Computed values

crystal; symmetry; theory; formation energy per atom [eV per atom]; lab value
antimony pentoxide; No. 55; DFT-r2SCAN; -1.35; Sb2O5 (cubic): formation enthalpy -234.4 kcal/mol (298 K)
Eu4Mg3H14; P-62m; DFT-r2SCAN; -0.51; -
AtCs5Pt2; No. 140; DFT-r2SCAN; -0.48; -
Ba2GaS5Sn; No. 36; r²SCAN+rVV10; -1.49; -